IGZO (InGaZnO4) (P2/m, No. 10), oxygen–indium divacancy (Vac_O–Vac_In), Ga and Zn ordered in rows, charge 0, spin 1/2, on the In site with 6 O at a mean 2.19 Å and the O site with 3 In and 1 Zn at a mean 2.12 Å, about Cs symmetry, nucleus: In with 6 O at 2.09 to 2.26 Å, 2.22 Å from the atom with the most spin, mean of 2 alike / DD-PBE0 on HSE06 geometries (remark: the isotropic part lacks core polarization) / isotropic hyperfine coupling constant a_iso for ¹¹⁵In -78.0 MHz / axial hyperfine parameter b for indium-115 (with A∥ = a + 2b) -2.14 MHz
beta-Si3N4 (P63/m), Zr on Si's site, charge -1, spin 1/2, about Cs symmetry, nucleus: Si with 4 N at 1.67 to 1.76 Å, 2.93 Å from the atom with the most spin, mean of 2 alike / r2SCAN on HSE06 geometries (remark: the isotropic part lacks core polarization) / A_iso(²⁹Si) -2.04 MHz / b(²⁹Si) (A∥ = a + 2b) -4.35 MHz
Ir2Si (Pnma, No. 62), r²SCAN geometry, b < a < c setting / r2SCAN meta-GGA / areal ballistic conductance for transport normal to the (001) plane 0.361 ×10¹⁵ S/m² / areal ballistic conductance for transport normal to the (100) plane 0.468 ×10¹⁵ S/m² / areal ballistic conductance for transport normal to the (010) plane 0.452 ×10¹⁵ S/m² / areal ballistic conductance for transport normal to the (110) plane 0.457 ×10¹⁵ S/m² / areal ballistic conductance for transport normal to the (101) plane 0.427 ×10¹⁵ S/m² / areal ballistic conductance for transport normal to the (011) plane 0.445 ×10¹⁵ S/m²
clean ruthenium (0001) surface, reaction Hf(MeCp)2Me(OMe) → C14H19HfO* + H* (by C-H scission; Hf(MeCp)2Me(OMe) = methoxo(methyl)bis(methylcyclopentadienyl)hafnium) at a full inhibitor layer of acetylacetone (enol) (bound by Hacac → C5H7O2* + ½ H2; 2.5 per nm²), less one molecule per cell,, supercell area 1.57 nm², p_gas = 10 Pa / transition-state theory on r2SCAN+rVV10 (remark: not checked against measurements; assumes that the H is carried off; with estimated vibrations) / log10 of the site-normalized net reaction rate in s⁻¹ at 150 °C, with competing channels neglected 0.2 / log10 of the site-normalized net reaction rate in s⁻¹ at 250 °C, with competing channels neglected -0.6 / log10 of the site-normalized net reaction rate in s⁻¹ at 350 °C, with competing channels neglected -1.2